Computed values

FeF₂ in No. 12 by DFT (PBEsol) (remark: not the ground state) => magnetic moment 1.33 μB/atom [expt.: FeF2 (amorphous): saturation moment per atom 1.3 μB (film, approximate; saturated at high field, below 21 K, magnetization)]